Calculated properties

According to ωB97M-V//ωB97X-D3(BJ), the appearance of Br⁺ from gaseous SiBr3 under electron impact (co-products: SiBr2 + 2 e⁻) (remark: not checked against measurements) has a 0 K thermochemical limit for the reaction of 13.70 eV.
At the r2SCAN+rVV10 level, wurtzite AlN with Sc on 8.33% of the cation sites ((0001) film at +3% biaxial strain, one quasi-random Al44Sc4N48 cell, single domain) shows a clamped-ion piezoelectric constant e33 of -0.28 C/m2, an ion-relaxation contribution to e33 of 2.78 C/m2 and a clamped-ion component C33 of the elastic tensor of 389 GPa.
At the r2SCAN+rVV10 level, WF6 adsorbed on Si0.5Ge0.5(100)-(2×1), with one Cl on each dimer atom (coverage 0.82 per nm², intact) (remark: one random arrangement of the alloy) shows a q_ads (Bader, net) of -0.05 e and a change in vacuum level on adsorption of -0.02 eV.
According to RPBE, an interfacial C dangling bond (Si₃ back-bonds) at nitrided SiO2 on polar 4H-SiC (0.9 Å into the 4H-SiC from interface 2, the C face, (000-1), of 4H-SiC against nitrided SiO2, total charge 0, reaction: C• + H2 → C-H + H) (remark: one path at one site in one model; the same calculation in HSE06 missed its lab check) has a forward energy barrier of 0.04 eV, a reverse reaction barrier of 0.00 eV and a ΔE_rxn of 0.04 eV.
According to rev-vdW-DF2, Nb(CH3) on Si-terminated NbSi2(10-12) has a smallest bond length between Nb of the adsorbate and Si of the surface of 2.56 Å, a shortest bond from adsorbate Nb to surface Nb of 3.21 Å, an intramolecular Nb–C bond length of the adsorbed species of 2.17 Å and a longest C–H bond in the adsorbed species of 1.11 Å.
According to HSE06+D3(BJ)//r2SCAN+rVV10, a single Cu adatom on α-cristobalite SiO2(101) with 2.4 OSiMe3 and 2.4 OH per nm² (no chemical reaction with the support) (remark: the same calculation in r2SCAN+rVV10 missed its lab check; an atom lies within the surface) has an energy gain on adsorption of an isolated atom, E(slab) + E(free atom) − E(adatom/slab) of 0.47 eV.
According to LDA on r2SCAN+rVV10 geometries, a freestanding HfO2 membrane with (-111) faces and 5 cation layers, derived from the monoclinic P21/c polymorph (with 2 adsorbed H2O per face in a 44 Å² surface unit cell) (remark: not checked against measurements) has an E_form from bulk monoclinic P21/c and free molecular H2O at 0 K of 32.0 meV per cation.
At the r²SCAN level, an In atom (bonded to 5 O; 3.29 Å from the defect) at interstitial H (charge +1; as a hydroxyl; nearest metals Ga at 2.4 Å, In at 2.7 Å, Ga at 2.8 Å, In at 2.9 Å and In at 3.1 Å) in indium gallium oxide (amorphous, 1 In per 1 Ga) (remark: such values missed their lab check, which had only other elements; a learned potential made the glass; includes a lasting rearrangement of the glass) shows a ¹¹⁵In quadrupolar coupling constant C_Q of 162 MHz and an asymmetry parameter η of the electric field gradient tensor of 0.66.